DFT results

r2SCAN run on In2BSb3 (space group P3m1) finished: lowest Γ-point phonon frequency excluding acoustic modes (imaginary reported as negative) = 25.07 cm-1